Simulation summary

WInLu5O12 in P1; DFT-r2SCAN; crystal density: 9.368 g/cc; mean nearest-neighbour (NN) spacing: 2.051 Å; unit-cell parameter a: 6.238 Å; cell parameter along the b axis: 6.347 Å; unit-cell parameter c: 6.372 Å; average distance from the In site to its 7 nearest neighbors: 2.344 Å
Zn2NbSi in P4/mmm; DFT-r2SCAN; crystal density: 7.195 g/cc; mean nearest-neighbour (NN) spacing: 2.673 Å; unit-cell parameter a: 3.780 Å; unit-cell parameter c: 4.067 Å; average distance from the Si site to its 12 nearest neighbors: 2.742 Å
Ba2NbS2Se2 in I4/mmm; DFT-r2SCAN; crystal density: 5.086 g/cc; mean nearest-neighbour (NN) spacing: 2.735 Å; unit-cell parameter a: 4.831 Å; unit-cell parameter c: 16.50 Å; average distance from the Nb site to its 6 nearest neighbors: 2.510 Å
Tl2MgCaBr3Cl3 in P1; DFT-PBEsol; crystal density: 4.832 g/cc; mean nearest-neighbour (NN) spacing: 2.696 Å; unit-cell parameter a: 7.042 Å; cell parameter along the b axis: 7.224 Å; unit-cell parameter c: 7.374 Å; average bond length from Cl to its 2 closest atoms: 2.569 Å